First-principles data

Q: What does DFT (PBEsol) give for trigonal Ga2ScLuO6 [#164] (remark: doubtful: the cell and its end members may not have kept one structure)?
A: The mixing energy relative to LuGaO3 and ScGaO3 in the P63/mmc structure is 7.070 meV atom⁻¹.